Computed values

Calculations on La6IrCoPt2 in R3 with optB88-vdW yield a near-Fermi-level density of states (DOS, window half-width ≈ 0.4 eV) of 0.802 states/eV per atom. With hybrid DFT (HSE06), we obtain for DyTl3 in Pm-3m (remark: doubtful: the cells may be in different spin or electronic states, so their differences needn't come from the stated change) a near-Fermi-level density of states (DOS, window half-width ≈ 0.4 eV) of 1.060 states/eV per atom, a spin polarisation near the Fermi level of -61.67 % and a largest atomic spin magnetic moment of 4.368 μ_B.